Calculated properties

1. Zr2VSe6 (space group R-3): rVV10 average DOS within approximately ±0.2 eV of the Fermi level 0.568 states/eV per atom, spin polarisation near the Fermi level 80.16 %, GH 20.38 GPa, E_Hill 51.76 GPa, c11 96.67 GPa, c12 24.98 GPa
2. CaAu2AgAl2 (space group P-3m1): DFT-r2SCAN average DOS within approximately ±0.2 eV of the Fermi level 0.345 states/eV per atom
3. ZrTa5Mo6(001) slab (space group Immm), film 13.6 angstroms in thickness: BLYP average DOS within approximately ±0.2 eV of the Fermi level 0.923 states/eV per atom
4. MgNiSi(100) slab (space group P4/nmm), film 5.8 angstroms in thickness: WC (remark: doubtful) average DOS within approximately ±0.2 eV of the Fermi level 0.595 states/eV per atom
5. Pt5In, (010) film, about 12 Å thick, with Cu for the outermost Pt: BLYP average DOS within approximately ±0.2 eV of the Fermi level 0.451 states/eV per atom
6. CrMn2C (space group Cmcm): DFT-HSE06 average DOS within approximately ±0.2 eV of the Fermi level 0.572 states/eV per atom
7. TaNiAl2(110) slab (space group P4/mmm), film 4.0 angstroms in thickness: r2SCAN+rVV10 average DOS within approximately ±0.2 eV of the Fermi level 0.406 states/eV per atom
8. Ba2AgIn2 (space group C2/m): DFT-r2SCAN average DOS within approximately ±0.2 eV of the Fermi level 0.574 states/eV per atom
9. MgRuRhSi (space group F-43m), (110) surface, 12.6 Å film: AM05 (remark: doubtful) average DOS within approximately ±0.2 eV of the Fermi level 0.577 states/eV per atom
10. MgSc3Ir2(110) slab (space group P4/mmm), film 6.6 angstroms in thickness: DFT-r2SCAN (remark: doubtful) average DOS within approximately ±0.2 eV of the Fermi level 0.860 states/eV per atom
11. Ir2Si(010) slab (space group Pnma), film 4.0 angstroms in thickness: r2SCAN+SOC average DOS within approximately ±0.2 eV of the Fermi level 0.954 states/eV per atom
12. AuCu5Sn6(11-20) slab (space group P-31m), film 10.8 angstroms in thickness: DFT-HSE06 average DOS within approximately ±0.2 eV of the Fermi level 0.331 states/eV per atom
13. WMoIrAg (space group Pmma): r2SCAN+SOC average DOS within approximately ±0.2 eV of the Fermi level 0.559 states/eV per atom
14. HfNi8(100) slab (space group I4/mmm), film 7.6 angstroms in thickness: HISS average DOS within approximately ±0.2 eV of the Fermi level 0.172 states/eV per atom, spin polarisation near the Fermi level 0.57 %, highest spin magnetic moment among all atomic sites 0.875 Bohr magnetons
15. HfZr2Cu (space group P4/mmm), (110) surface, 11.1 Å film: DFT-PBEsol average DOS within approximately ±0.2 eV of the Fermi level 1.295 states/eV per atom
16. PtNiAgAl3 (space group P3m1): DFT-PBEsol (remark: doubtful) average DOS within approximately ±0.2 eV of the Fermi level 0.377 states/eV per atom
17. MoRh3Al2(110) slab (space group P4/mmm), film 6.1 angstroms in thickness: DFT-HSE06 average DOS within approximately ±0.2 eV of the Fermi level 0.437 states/eV per atom
18. MgPd2Ga(110) slab (space group Fm-3m), film 6.5 angstroms in thickness: r2SCAN+rVV10 average DOS within approximately ±0.2 eV of the Fermi level 0.379 states/eV per atom
19. Co4Cu, film, in (110) orientation,, around 12 Å thick, {210} surface in the parent cubic setting: DFT (LDA) average DOS within approximately ±0.2 eV of the Fermi level 1.069 states/eV per atom, spin polarisation near the Fermi level -68.02 %, highest spin magnetic moment among all atomic sites 1.854 Bohr magnetons
20. CaPb(110) slab (space group P4/mmm), film 10.1 angstroms in thickness: DFT (LDA) (remark: doubtful) average DOS within approximately ±0.2 eV of the Fermi level 0.498 states/eV per atom
21. InBi (space group P-6m2), (11-20) surface, 12.0 Å film: DFT-PBEsol average DOS within approximately ±0.2 eV of the Fermi level 0.639 states/eV per atom
22. Pt5Cu4(100) slab (space group I4/mmm), film 12.1 angstroms in thickness: DFT-r2SCAN average DOS within approximately ±0.2 eV of the Fermi level 0.915 states/eV per atom
23. Fe2CoPdNi2(100) slab (space group C2/m), film 3.8 angstroms in thickness: DFT-r2SCAN average DOS within approximately ±0.2 eV of the Fermi level 0.920 states/eV per atom, spin polarisation near the Fermi level -66.64 %, highest spin magnetic moment among all atomic sites 3.285 Bohr magnetons
24. AuInBi(10-10) slab (space group P63mc), film 7.8 angstroms in thickness: MGGAC average DOS within approximately ±0.2 eV of the Fermi level 0.406 states/eV per atom
25. NiCu4Al2(11-20) slab (space group R3m), film 5.3 angstroms in thickness: DFT-HSE06 average DOS within approximately ±0.2 eV of the Fermi level 0.340 states/eV per atom
26. AuAl(100) slab (space group I4/mcm), film 13.1 angstroms in thickness: PBEsol+D3(BJ) average DOS within approximately ±0.2 eV of the Fermi level 0.256 states/eV per atom
27. CaNi2In2 (space group I4/mmm): v2-sregTM average DOS within approximately ±0.2 eV of the Fermi level 0.638 states/eV per atom
28. Zr4MnRh3(110) slab (space group P4/mmm), film 4.6 angstroms in thickness: r2SCAN+rVV10 (remark: doubtful) average DOS within approximately ±0.2 eV of the Fermi level 0.896 states/eV per atom
29. Nb2V3Fe(10-10) slab (space group P63/mmc), film 12.9 angstroms in thickness: r2SCAN+rVV10 average DOS within approximately ±0.2 eV of the Fermi level 1.186 states/eV per atom
30. NiIn3(100) slab (space group P42/mnm), film 16.9 angstroms in thickness: DFT-PBEsol average DOS within approximately ±0.2 eV of the Fermi level 0.492 states/eV per atom
31. TiHfCN (space group P4/mmm), (110) surface, 11.0 Å film: DFT-PBEsol average DOS within approximately ±0.2 eV of the Fermi level 0.257 states/eV per atom
32. WIr(110) slab (space group P4/mmm), film 7.8 angstroms in thickness: r2SCAN+SOC average DOS within approximately ±0.2 eV of the Fermi level 0.890 states/eV per atom